Within optB88-vdW//rev-vdW-DF2, the elementary step RuOF* → RuO* + F* on Zn-covered Ru(0001) with 13.8 preadsorbed Zn atoms per nm² (1.02 nm² cell) (remark: the same calculation in rev-vdW-DF2 missed its lab check on clean surfaces' barriers) is found to have an activation barrier from the adsorbed reactant of 0.15 eV and an energy of the transition state less that on the clean surface, both relative to the gas of -1.37 eV.

H loss from cyclo[C(CH2CH3)(O)CHCCHCH]* to the surface, giving cyclo[C(CH2CH3)(O)CCCHCH]* + H*, on Rh(211) was studied in RPBE//rev-vdW-DF2, where its activation barrier from the adsorbed reactant equals 0.42 eV.

Within RPBE//rev-vdW-DF2, decomposition of adsorbed COOH to adsorbed CO and adsorbed OH on the Mo(110) surface is found to have an activation barrier from the adsorbed reactant of 0.38 eV.